Calculated properties

An O atom (bonded to 2 Ga and 1 Zn; 3.23 Å from the defect) at interstitial H (charge +1; as a hydroxyl; nearest metals Ga at 2.4 Å, Zn at 2.6 Å, Ga at 2.7 Å, Zn at 2.9 Å and Ga at 3.1 Å) in amorphous Ga-Zn mixed oxide with a molar Ga-to-Zn ratio of 1:1 was studied in HSE06 on r2SCAN geometries (remark: such values missed their lab check; a learned potential made the glass), where its ¹⁷O quadrupole coupling C_Q (eQV_zz/h) equals 4.95 MHz.

A hydroxyl's O at interstitial H (charge +1) in amorphous-phase InGaZnO4 was studied in r2SCAN with half a core hole (remark: such values missed their lab check; a learned potential made the glass; some sites aren't minima in HSE06; some sites include a lasting rearrangement of the glass), where its mean O K-edge absorption onset over 66 sites (cross-section threshold 0.25 Mb, 1 eV broadening, calibrated to the measured ZnO peak) equals 533.67 eV, its minimum O K-edge absorption onset over 66 sites (cross-section threshold 0.25 Mb, 1 eV broadening, calibrated to the measured ZnO peak) equals 532.25 eV, its O K-edge onset (σ = 0.25 Mb, 1 eV broadening, calibrated to expt. ZnO peak, max. of 66 sites) equals 534.78 eV and its SD (1σ) of the O K-edge XANES onset energy over 66 sites equals 0.48 eV.

One Ne atom in vitreous LaAlO3 was studied in PBE0-D3(BJ) on r2SCAN+rVV10 geometries (remark: not checked against measurements; a learned potential made the glass; in some cells the top is approximate, as no saddle converged, or a structure isn't fully relaxed, or a lower site may be missing), where its median of E_TS − E_min for diffusion over 5 cells (TS: highest point of the easiest path through the glass, min: lowest-energy site) equals 1.57 eV.

the reaction Al(C2H5)3* → Al(C2H5)2* + C2H5* on Al-terminated RuAl(100) precovered with 2.5 Me-amd per nm² (1.61 nm² cell, Me-amd: N,N'-dimethylacetamidinate) was studied in optB88-vdW//rev-vdW-DF2 (remark: the same calculation in rev-vdW-DF2 missed its lab check on clean surfaces' barriers; the layer rearranges into a higher form than its reference, and a lower one may exist; the clean surface's cell may differ in width), where its TS energy shift, covered minus clean surface, gas-referenced equals 0.68 eV.